DFT results

r²SCAN gives Cs2Li2PtO4 (C2/m) a CBM effective mass of 1.83 m₀.
r²SCAN gives monoclinic Cs2TeBr4I2 (C2/m) (remark: without LO-TO splitting) a highest Γ-point phonon frequency of 182 cm-1.
AM05 gives cubic ordered Ba0.5Sr0.5Ga2 (F-43m) a density of states within about 0.2 eV of the Fermi energy of 0.563 states/eV per atom.
PBEsol gives tetragonal MoCo8 (I4/mmm) a volume per atom of 10.7 Å3/atom.